Within HSE06 + spin-orbit coupling, Sr₂CaAsN (Imma, #74) is found to have a undoped Seebeck coefficient with scattering by density of states (600 K) of -665 μV/K and a undoped Seebeck coefficient with scattering by density of states (900 K) of -504 μV/K. Ba₂LaCo₂TaO₈ (P4/mmm, #123) was studied in r²SCAN, where its sizes of spin moments (with spin-orbit coupling, Co) equals 2.36 μB. Sc₃FeGa₃Sn₂ (P6̄2m, #189) was studied in r2SCAN + spin-orbit coupling, where its orbital moments (spins along c, Sc) equals -0.006 μB, its orbital moments (spins along c, Fe) equals 0.041 μB and its orbital moments (spins along a, Fe) equals 0.038 μB. The 197Au Mössbauer spectrum of Cu3Au2 (C2/m) was studied in r²SCAN, where its quadrupole splitting (Au) equals -0.36 mm/s, its field gradient Vzz (Au) equals -3.28 ×10²¹ V/m² and its field gradient's asymmetry (Au) equals 0.37. YGa₂ on top of AlGaAs₂(001) was studied in r2SCAN with HSE06 band edges (remark: this method failed its lab check), where its electron barrier equals 0.90 eV and its hole barrier equals 0.84 eV. Within r²SCAN, Sn-119 Mossbauer data on La₁₂SnSi₅ (Immm, #71) is found to have a quadrupole splitting (Sn) of -0.87 mm/s, a field gradient Vzz (Sn) of 10.4 ×10²¹ V/m² and a field gradient's asymmetry (Sn) of 0.24. Within r2SCAN+rVV10, Hg₂GeS₄ (I4̄2m, #121) is found to have a field gradient Vzz (Hg) of -0.73 ×10²¹ V/m², a field gradient's asymmetry (Hg) of 0.00, a quadrupole coupling size (Hg) of 6.79 MHz and a highest NQR line (Hg) of 3.40 MHz. Within r2SCAN with HSE06 band edges, niobium substituting for hafnium in Ca₂Al₂Hf₂O₉ (Pbcn, #60) (in the growth regime where the defect forms most readily) is found to have a formation energy with Fermi level at valence band top (charge +1) of -3.73 eV, a formation energy with Fermi level at valence band top (charge 0) of 0.70 eV, a formation energy with Fermi level at valence band top (charge -1) of 6.02 eV, a formation energy with Fermi level at valence band top (charge -2) of 12.11 eV and a formation energy with Fermi level at valence band top (charge -3) of 18.88 eV. Within r2SCAN+rVV10, YAuSnTe₃ (P2₁/m, #11) is found to have a field gradient Vzz (Au) of -7.70 ×10²¹ V/m², a field gradient's asymmetry (Au) of 0.70, a quadrupole coupling size (Au) of 102 MHz and a highest NQR line (Au) of 54.9 MHz. Ni₂IrSe₆ (C2/m, #12) was studied in r2SCAN+rVV10, where its quadrupole coupling size (Ir) equals 221 MHz and its highest NQR line (Ir) equals 111 MHz. Nb₃Ru₂Ir (Cmmm, #65) was studied in r²SCAN, where its field gradient Vzz (Ir) equals 5.50 ×10²¹ V/m², its field gradient's asymmetry (Ir) equals 0.03, its quadrupole coupling size (Ir) equals 109 MHz and its highest NQR line (Ir) equals 54.3 MHz. Within r2SCAN+rVV10, Fm-3m CeO2(110) on Pn-3m SiC2N4(110) is found to have a shortest distance across of 1.61 Å. Within r2SCAN+rVV10 shifted to the HSE06 gap, Rb₆Cl₅ (C2/m, #12) is found to have a computed onset above band gap of 0.23 eV, an onset of direct absorption at 10 per μm of 1.03 eV, a direct absorption at 589 nm of 19 per μm and an efficiency of an ideal solar cell 0.5 μm thick by direct absorption of 13.0 %. Y2AgAuS4 (P-6m2) was studied in r2SCAN+rVV10, where its quadrupole coupling size (Au) equals 638 MHz and its highest NQR line (Au) equals 319 MHz. Within r²SCAN, U3O8(OH)2 (P-1) is found to have a hole polaron mass of 19 m_e. Within r²SCAN, SrAuIn4 (Pmma) is found to have a field gradient Vzz (Au) of 17.5 ×10²¹ V/m² and a field gradient's asymmetry (Au) of 0.59. LaPtAg (Pnma, #62) was studied in r²SCAN, where its field gradient's asymmetry (Ag) equals 0.13. Sr₄Ca₅Mg₂ (P2/m, #10) was studied in r²SCAN, where its states at the Fermi level per eV per atom of its element (Sr 4d) equals 0.75 and its states at the Fermi level per eV per atom of its element (Ca 3d) equals 0.48. N-type conduction in LaRhTeO₆ (P3̄1c, #163) was studied in HSE06 + spin-orbit coupling, where its Seebeck coefficient at 300 K (doping 1e+18 per cm³) equals -750 μV/K, its Seebeck coefficient at 300 K (doping 1e+19 per cm³) equals -551 μV/K, its Seebeck coefficient at 300 K (doping 1e+20 per cm³) equals -353 μV/K and its Seebeck coefficient at 300 K (doping 1e+21 per cm³) equals -151 μV/K. N-type conduction in 8H-ZnS was studied in HSE06 + spin-orbit coupling, where its Seebeck coefficient at 300 K (doping 1e+18 per cm³) equals -289 μV/K and its Seebeck coefficient at 300 K (doping 1e+19 per cm³) equals -118 μV/K. Tantalum substituting for titanium in BaTiF₆ (R3̄m, #166) (in the growth regime where the defect forms most readily) was studied in r2SCAN with HSE06 band edges (remark: further charges may be stable; Its formation energy is below zero at every Fermi level, so either the crystal takes up this defect in bulk, or a competing phase that would limit it isn't listed), where its formation energy with Fermi level at valence band top (charge 0) equals -0.19 eV. Co on Cu's site in Cu2InGaTe2Se2 (C2) (site 2b at 0 0.27 0.5) was studied in HSE, where its transition level above valence band (+1/0) equals 0.49 eV and its transition level below conduction band (+1/0) equals 0.49 eV. Within r²SCAN, Sc₃NiIr₂Al₃ (P6̄2m, #189) is found to have a field gradient Vzz (Ir) of 25.9 ×10²¹ V/m² and a field gradient's asymmetry (Ir) of 0.00. C₁₂H₇CeN₂O₇ (Cc, #9) was studied in r2SCAN+rVV10, where its electrons per atom (filled shells, Ce 5d) equals 1.1, its band centre from the valence band top (filled shells, Ce 5d) equals -6.17 eV, its electrons per atom (filled shells, Ce 4f) equals 1.2, its band centre from the valence band top (filled shells, Ce 4f) equals -0.35 eV, its electrons per atom (filled shells, C 2p) equals 2.2 and its band centre from the valence band top (filled shells, C 2p) equals -7.07 eV. Within r2SCAN+rVV10, the cubic CuCl(110)/tetragonal Si₃Ge(112) [diamond structure (110)] heterojunction (remark: this method missed its lab check) is found to have a valence offset (film less substrate) of -0.17 eV and a conduction offset (film less substrate) of 0.27 eV. Aluminum substituting for silicon adjacent to aluminum substituting for silicon in alpha-quartz SiO₂ was studied in r²SCAN, where its transition level above valence band (0/-1) equals 0.59 eV. Within r2SCAN with HSE06 band edges, aluminum substituting for titanium in Ti₂SnO₆ (P3̄1m, #162) (in the growth regime where the defect forms most readily) (remark: further charges may be stable) is found to have a formation energy with Fermi level at valence band top (charge +1) of 2.61 eV. the chalcopyrite MgGeP₂(101)/tetragonal CuAlSe₂(101) heterojunction, fit 2 was studied in r2SCAN+rVV10 with HSE06 band edges (remark: this method missed its lab check), where its valence offset (film less substrate) equals -0.07 eV and its conduction offset (film less substrate) equals -0.29 eV. Within r²SCAN, a neutral missing tungsten atom in WRu₇ (P6̄m2, #187) (in the tungsten-rich limit) (remark: ends as Ru on W's site beside a vacancy of Ru) is found to have a formation energy of 3.13 eV. Within r2SCAN + spin-orbit coupling, hexagonal perovskite Ba₃MgRu₂O₉ is found to have a magnetic anisotropy constant of 0.14 MJ/m³ and a magnetic anisotropy energy of 0.092 meV per magnetic atom. Within r²SCAN, a neutral missing yttrium atom in SrYSi₄N₇ (P6₃mc, #186) (in the yttrium-rich limit) is found to have a unrelaxed formation energy of 13.08 eV. GdV(PO₄)₂ (C2, #5) was studied in r2SCAN+U, where its rms displacement at 298 K (P, a) equals 0.068 Å, its rms displacement at 298 K (P, b) equals 0.061 Å, its rms displacement at 298 K (P, c) equals 0.067 Å, its rms displacement at 298 K (O, a) equals 0.090 Å, its rms displacement at 298 K (O, b) equals 0.086 Å and its rms displacement at 298 K (O, c) equals 0.083 Å.